First-principles data

At the r²SCAN level, the Mössbauer hyperfine parameters of 193Ir in MnIrPtAl [I4̄m2] shows a quadrupole splitting (Ir) of 2.44 mm/s, a field gradient Vzz (Ir) of 15.8 ×10²¹ V/m² and a field gradient's asymmetry (Ir) of 0.00. At the r²SCAN level, the 197Au Mössbauer spectrum of NbAu [P4/mmm] shows a quadrupole splitting (Au) of -1.85 mm/s, a field gradient Vzz (Au) of -17.4 ×10²¹ V/m² and a field gradient's asymmetry (Au) of 0.00. At the r²SCAN level, the Mössbauer hyperfine parameters of 197Au in Ti₅Au₂C₃ [R3̄m] shows a quadrupole splitting (Au) of -3.45 mm/s, a field gradient Vzz (Au) of -32.5 ×10²¹ V/m² and a field gradient's asymmetry (Au) of 0.00. At the r²SCAN level, the Mössbauer hyperfine parameters of 193Ir in Y₂IrGe₆ [Cmce] shows a quadrupole splitting (Ir) of -1.87 mm/s, a field gradient Vzz (Ir) of -11.7 ×10²¹ V/m² and a field gradient's asymmetry (Ir) of 0.46. At the r²SCAN level, the Mössbauer hyperfine parameters of 193Ir in Ba₅IrAg₂ [C2/c] shows a quadrupole splitting (Ir) of 0.98 mm/s, a field gradient Vzz (Ir) of 6.22 ×10²¹ V/m² and a field gradient's asymmetry (Ir) of 0.35. At the r²SCAN level, the Mössbauer hyperfine parameters of 197Au in AgAuO₂ [Pmna] shows a quadrupole splitting (Au) of 2.05 mm/s, a field gradient Vzz (Au) of 19.2 ×10²¹ V/m² and a field gradient's asymmetry (Au) of 0.19. According to r2SCAN+rVV10, the Mössbauer hyperfine parameters of 193Ir in RbIrTe₂ [R3̄m] has a quadrupole splitting (Ir) of 1.58 mm/s, a field gradient Vzz (Ir) of 10.2 ×10²¹ V/m² and a field gradient's asymmetry (Ir) of 0.00. At the r²SCAN level, the Mössbauer hyperfine parameters of 193Ir in Ca₄IrSn [C2/c] shows a quadrupole splitting (Ir) of -5.88 mm/s, a field gradient Vzz (Ir) of -37.4 ×10²¹ V/m² and a field gradient's asymmetry (Ir) of 0.36. At the r²SCAN level, the 197Au Mössbauer spectrum of Ag4AuZn3 [Pmm2] shows a quadrupole splitting (Au) of 0.36 mm/s, a field gradient Vzz (Au) of 3.34 ×10²¹ V/m² and a field gradient's asymmetry (Au) of 0.39. At the r²SCAN level, the 193Ir Mössbauer spectrum of MgIr2Ge [Cmcm] shows a quadrupole splitting (Ir) of -0.76 mm/s, a field gradient Vzz (Ir) of -4.64 ×10²¹ V/m² and a field gradient's asymmetry (Ir) of 0.58. At the r²SCAN level, the Mössbauer hyperfine parameters of 193Ir in La₃Mg₃Ir₂In [P6̄2m] shows a quadrupole splitting (Ir) of 2.96 mm/s, a field gradient Vzz (Ir) of 19.2 ×10²¹ V/m² and a field gradient's asymmetry (Ir) of 0.00. According to r²SCAN, the Mössbauer hyperfine parameters of 197Au in Zr₂AuZn₂ [C2/m] has a quadrupole splitting (Au) of 3.14 mm/s, a field gradient Vzz (Au) of 29.5 ×10²¹ V/m² and a field gradient's asymmetry (Au) of 0.12.